HfFeZn11 in C2/m, monoclinic / r²SCAN / total magnetic moment per atom: 0.00 μ_B/atom
Tl3Zn2NiF9 in P-3m1, trigonal / r²SCAN+U / total magnetic moment per atom: 0.00 μ_B/atom
Sr5Mn2N6 in C2/c, monoclinic / r²SCAN / total magnetic moment per atom: 0.00 μ_B/atom
La5Ag2C2 in Pbam / r²SCAN / total magnetic moment per atom: 0.10 μ_B/atom
InPuO4(OH)2 in P-1, triclinic / r²SCAN / total magnetic moment per atom: 0.00 μ_B/atom
Fe2IrO6 in Pnnm, orthorhombic / r²SCAN+U / total magnetic moment per atom: 0.00 μ_B/atom
copper iron tin sulfide in P-42m, tetragonal / r²SCAN / total magnetic moment per atom: 0.00 μ_B/atom
CoBe3 in I4/mmm, tetragonal / r²SCAN / total magnetic moment per atom: 0.25 μ_B/atom
CsAu2UI8 in C2/m, monoclinic / r²SCAN+rVV10 / total magnetic moment per atom: 0.00 μ_B/atom
CaLa8Y2 in C2/m, monoclinic / r²SCAN / total magnetic moment per atom: 0.00 μ_B/atom
Fe9Ti3O16 in P-1, triclinic / r²SCAN+U / total magnetic moment per atom: 0.07 μ_B/atom
ZrMnRh4Zn2 in P4/mmm, tetragonal / r²SCAN / total magnetic moment per atom: 0.00 μ_B/atom
Sc5TaCo6 in Immm, orthorhombic / r²SCAN / total magnetic moment per atom: 0.22 μ_B/atom
Na3CoO4 in Fmm2, orthorhombic / r²SCAN+U / total magnetic moment per atom: 0.00 μ_B/atom
Sr2FeHfO6 in P4/mmm, tetragonal / r²SCAN+U / total magnetic moment per atom: 0.40 μ_B/atom
FeRu4Ir4 in I4/mmm, tetragonal / r²SCAN / total magnetic moment per atom: 0.22 μ_B/atom